We ran SevenNet-l3i5 (machine-learned potential) on antiperovskite Sr3SnO (Pm-3m) and found that its E_form is -1.5 eV per atom.